crystal & space group & case & method & result \\
\hline
Lu7YInAl7O24 & P-1 & - & PBE0 & calculated band gap 6.64 eV \\
Ni$_{2}$CuAl$_{3}$ & P$\bar{3}$m1, trigonal & neutral Cu vacancy defect, Cu-rich & r2SCAN & formation energy 0.16 eV \\
LiCd8Be6AlTe16 & P-4 & (100) surface & r2SCAN+rVV10 & surface energy 0.47 J/m² \\
CsHf$_{2}$Ti$_{4}$GaSi$_{9}$Te$_{2}$ & Imm2, orthorhombic & - & r2SCAN+rVV10 & net magnetic moment 0.00 μB per atom \\